First-principles data

We ran PBEsol on tetragonal Co1 Cu2 O4 Sr1 [P4/mmm] (remark: doubtful: the cell and its end members may not have kept one structure) and found that its enthalpy of mixing ΔH_mix from the P4/mmm end members SrCu3O4 and SrCo3O4 is -31.80 meV/atom.